Simulation summary

According to r2SCAN molecular dynamics, the recoil ejection of F from the surface of m-HfO2(-111) surface, modified from bare by replacing O with 2 F (0.8 nm⁻²) (topmost F, bonded to 3 Hf atoms of the slab, initial velocity along the outward normal, 1.31 nm² supercell, T = 0 K) (remark: not checked against measurements; it probably comes clear as an ion, and the cost of making it neutral is counted; from the kinematics of one elastic head-on hit from behind, so not a sputtering threshold) has a minimum He ion energy needed to transfer the threshold recoil energy of 13.5 eV, a minimum Ne ion energy needed to transfer the threshold recoil energy of 7.78 eV, a minimum Ar ion energy needed to transfer the threshold recoil energy of 8.89 eV, a minimum Kr ion energy needed to transfer the threshold recoil energy of 12.9 eV, a minimum Xe ion energy needed to transfer the threshold recoil energy of 17.6 eV and a knock-on threshold (incident electron energy) of 63.3 keV.